At the SevenNet-l3i5 (machine-learned potential) level, a two-dimensional structure of Ti3WTe6S2 shows an E_mix (reference: W2Te3S and Ti2Te3S sheets of the same type) of 24.78 meV per atom.